* orthorhombic ZrNiSi in Pnma: r2SCAN+SOC density of states within about 0.4 eV of the Fermi level 0.429 states/eV per atom
* orthorhombic Ga4NPAs2 in Amm2, neutral vacancy on the arsenic sublattice, 32-atom host supercell: r2SCAN+D4 theoretical gap between filled and empty levels 0.000 eV
* cubic CsCdCl3 in Pm-3m, neutral H interstitial, 35-atom cell: r²SCAN largest shift of a host atom 0.387 Å
* orthorhombic TiCuAl6 in Cmmm: BEEF-vdW density of states within about 0.4 eV of the Fermi level 0.359 states/eV per atom